DFT results

Q: What does B3LYP-D4/C-PCM with no outer waters give for [Cu(C6H5O3)(H2O)] in water (distorted T-shaped, singlet, ligand bound by 1 carbonyl O and 1 phenolic O; ligand, in any protonation state: maltolate)?
A: The r(Cu–O_phenolic) is 1.921 Å, the length of the Cu–O bond to the ligand's carbonyl group is 2.282 Å and the Cu–OH2 bond length is 1.957 Å.